Simulation summary

| crystal | space group | system | experimental value | method | remark | result |
|---|---|---|---|---|---|---|
| Cs₂GeS₄ | C2/m | - | - | r2SCAN+rVV10 | without LO-TO splitting | highest phonon wavenumber at q = 0 (without LO–TO splitting) 487 1/cm |
| TlBSe₃ | Cc | - | - | r2SCAN | - | elastic stiffness C44 5.3 GPa; elastic stiffness C55 13.7 GPa; elastic stiffness C66 9.4 GPa; elastic stiffness C15 -5.8 GPa; elastic stiffness C25 0.6 GPa; elastic stiffness C35 -16.5 GPa |
| NbO2 | C2/m | at 300 K | - | r2SCAN | - | phonon frequency at 50% of cumulative κ_lat (grain size 100 nm) 104 1/cm; phonon frequency at 90% of cumulative κ_lat (grain size 100 nm) 271 1/cm |
| Ba₄Ga₂Te₂S₅ | P4/mbm | - | - | r2SCAN+rVV10 | - | one-dimensional r.m.s. amplitude of vibration of barium atoms at 298 K 0.102 Å; one-dimensional r.m.s. amplitude of vibration of gallium atoms at 298 K 0.098 Å; one-dimensional r.m.s. amplitude of vibration of tellurium atoms at 298 K 0.100 Å; one-dimensional r.m.s. amplitude of vibration of sulfur atoms at 298 K 0.105 Å |
| BaAl2Si2O8 | P21/c | at 300 K | - | r2SCAN | - | cubic anharmonic force as a percentage of the harmonic force at classical thermal displacements 13; Γ_4ph as a percentage of Γ_total for heat-carrying phonons 8; 100 × κC/(κP + κC) 13 |
| Gd3GaO6 | Cmc21 | - | Gd0.3Ga0.1O0.6 (alloy): static permittivity = 20.8 (film, stack on GaAs including 1 nm Ga2O3 template layer, quasi-static C-V) | r2SCAN and HSE06 | - | static k value 14.5 |
| Sr2MgAs2 | Cmc21 | - | - | r2SCAN+rVV10 | - | F_vib(50 K) 27 meV/atom; F_vib(100 K) 22 meV/atom; F_vib(200 K) 0.0 meV/atom; F_vib(298 K) -33 meV/atom; F_vib(600 K) -177 meV/atom; F_vib(1000 K) -428 meV/atom |
| LiSmP₄O₁₂ | C2/c | at 300 kelvin | - | r2SCAN | - | intragranular κ_lat along the a axis (grain size 100 nm) 2.3 W m⁻¹ K⁻¹; intragrain lattice thermal conductivity along b for a grain size of 100 nm 2.4 W m⁻¹ K⁻¹; grain-interior phonon thermal conductivity parallel to c at 100 nm grain size 2.0 W m⁻¹ K⁻¹ |
| ZnS | P3m1 | - | - | r2SCAN | - | elastic stiffness C11 129 GPa; elastic stiffness C12 59.9 GPa; elastic stiffness C13 45.3 GPa; elastic stiffness C33 148 GPa; elastic stiffness C44 30.3 GPa; elastic stiffness C14 0.0 GPa |
| Ir3Ge7 | Im-3m | - | - | r2SCAN | - | one-dimensional r.m.s. amplitude of vibration of iridium atoms at 0 K 0.026 Å; one-dimensional r.m.s. amplitude of vibration of germanium atoms at 0 K 0.038 Å |
| BiTa₃(PO₄)₆ | R3 | - | - | HSE06 | - | high-frequency dielectric constant 3.00; refractive index 1.73; linear birefringence 0.026; below-bandgap Fresnel reflectance 0.072; electronic polarizability 47.3 Å³ per formula unit |
| C₄H₄CoN₂O₆V₂ | C2/c | - | - | r2SCAN+rVV10 | - | F_vib(50 K) 149 meV/atom; F_vib(100 K) 148 meV/atom; F_vib(200 K) 141 meV/atom; F_vib(298 K) 130 meV/atom; F_vib(600 K) 70 meV/atom; F_vib(1000 K) -54 meV/atom |
| In₄SiS₄ | Cc | - | - | r2SCAN+rVV10 | - | formation energy -0.54 eV per atom |
| Y₂BeO₄ | Pnma | - | - | HSE06 | - | high-frequency dielectric constant 3.36; refractive index 1.83; linear birefringence 0.027; below-bandgap Fresnel reflectance 0.086; electronic polarizability 9.55 Å³ per formula unit |
| La₂CrO₆ | C2/c | at 300 kelvin | - | r2SCAN | - | phonon frequency at 50% of cumulative κ_lat (grain size 100 nm) 71 1/cm; phonon frequency at 90% of cumulative κ_lat (grain size 100 nm) 362 1/cm |
| RbNaPb₂As₂ | P3m1 | at 300 kelvin | - | r2SCAN+rVV10 | - | phonon thermal conductivity along the a axis 1.7 W m⁻¹ K⁻¹; κph ∥ b 1.7 W m⁻¹ K⁻¹; κL along c 0.77 W m⁻¹ K⁻¹ |
| Mn₃ZnN antiperovskite | - | - | - | r2SCAN | - | differential Raman cross section per unit volume of the strongest line 0 ×10⁻⁹ per cm per sr; summed Raman efficiency ΣS_i (all peaks) 0 ×10⁻⁹ per cm per sr |
| skutterudite ThOs₄As₁₂ | - | - | - | r2SCAN | - | ωLO,max 265 1/cm |
| CaPdF₄ | I4/mcm | - | - | r2SCAN | - | upper limit of the phonon spectrum 572 1/cm; highest zone-center longitudinal optical phonon frequency 567 1/cm; arithmetic mean of the phonon frequencies 267 1/cm; equivalent Debye temperature for the first phonon frequency moment 511 K; width of the largest phonon bandgap 32 1/cm; ZPVE 49.6 meV/atom |
| cubic Cr₃B₇O₁₃Cl | - | - | - | r2SCAN+U | without LO-TO splitting | highest phonon wavenumber at q = 0 (without LO–TO splitting) 1249 1/cm |
| Li₆Gd(BO₃)₃ | P2₁/c | at 300 kelvin | - | r2SCAN | - | intragranular κ_lat along the a axis (grain size 100 nm) 1.4 W m⁻¹ K⁻¹; intragrain lattice thermal conductivity along b for a grain size of 100 nm 1.8 W m⁻¹ K⁻¹; grain-interior phonon thermal conductivity parallel to c at 100 nm grain size 1.6 W m⁻¹ K⁻¹ |
| La₃InO₆ | Cmc2₁ | hole carriers | - | r2SCAN+SOC | - | maximum power factor per unit relaxation time (PF/τ) at 300 K 9.8 ×10¹⁰ W/(m K² s); maximum power factor per unit relaxation time (PF/τ) at 600 K 14 ×10¹⁰ W/(m K² s); maximum power factor per unit relaxation time (PF/τ) at 900 K 14 ×10¹⁰ W/(m K² s) |
| Cu2SnTe3 | Imm2 | at 300 K | Cu2SnTe3 (phase not stated): thermal conductivity = 14.4 W/(m K) (polycrystal, 298 K), thermal conductivity = 14.4 W/(m K) (sample with excess Te) | r2SCAN+rVV10 | - | phonon thermal conductivity along the a axis 9.0 W m⁻¹ K⁻¹; κph ∥ b 8.1 W m⁻¹ K⁻¹; κL along c 7.9 W m⁻¹ K⁻¹ |
| ZnGeAsP | I2₁2₁2₁ | - | - | r2SCAN | - | upper limit of the phonon spectrum 373 1/cm; highest zone-center longitudinal optical phonon frequency 370 1/cm; arithmetic mean of the phonon frequencies 210 1/cm; equivalent Debye temperature for the first phonon frequency moment 403 K; width of the largest phonon bandgap 18 1/cm; ZPVE 39.0 meV/atom |